Calculated properties

formula & case & functional & remark & highest filled level relative to the wurtzite phase's (aligned at the anions) [eV] & lowest empty level relative to the wurtzite phase's (aligned at the anions) [eV] \\
\hline
(Ca, Hf) co-doped layered hexagonal Al0.75Sc0.25N with 2.08% Ca and 2.08% Hf on the cation sites, layers held flat & fully relaxed, single Al34Sc12HfCaN48 SQS & HSE06 on r²SCAN+rVV10 geometries & not checked against measurements & 1.16 & -0.47 \\
layered hexagonal (held flat) AlN with compensating vacancies on 2.08% of the cation sites and compensating vacancies on 2.08% of the N sites & Al47N47 periodic cell, no epitaxial constraint, relaxed lattice & HSE06 on r²SCAN+rVV10 geometries & not checked against measurements & -0.02 & 0.20 \\
sphalerite-type GaN with 8.33% Mg occupancy of the cation sites and 8.33% O occupancy of the anion sites & fully relaxed, single Ga44Mg4N44O4 SQS & HSE06 on r²SCAN+rVV10 geometries & not checked against measurements & 0.06 & -0.16 \\
layered hexagonal (held flat) Al0.83Sc0.17N with Y on 12.5% of the cation sites & stress-free, one quasi-random Al34Sc8Y6N48 cell & HSE06 on r²SCAN+rVV10 geometries & not checked against measurements & 1.20 & -0.39 \\